rev-vdW-DF2//r²SCAN+rVV10 run on (2×1)-reconstructed Si(100) surface with each dimer atom capped by a single H, etch step (*Si)2(*SiH)SiF + HF(g) → (*Si)(*SiH)SiF2 + *SiH (HF breaking the Si-Si back bond; biaxially strained by -2%), 1.14 nm² cell (remark: r2SCAN+rVV10 missed its lab check on barriers) finished: activation barrier (from the adsorbed state) = 1.52 eV, transition-state energy (relative to the separated reactants) = 1.17 eV, reverse barrier = 1.84 eV
r²SCAN+rVV10 run on amorphous SiO2 with 4.1 F per nm², etch step (*O)2SiF2 + HCl(g) → (*O)SiClF2 + *OH (HCl breaking the Si-O back bond), at the Si that starts bonded to F at 1.56, F at 1.58, O at 1.60 and O at 1.61 Å, whose 1.61 Å bond breaks, 1.45 nm² cell (remark: this method missed its lab check on barriers; one patch of a glass that a learned potential made; one site of one small amorphous model; the surface is metastable, as it has a lower form) finished: activation barrier (from the adsorbed state) = 1.44 eV, transition-state energy (relative to the separated reactants) = 1.16 eV, reverse barrier = 0.93 eV, overall barrier (largest rise from any state to a later one) = 1.44 eV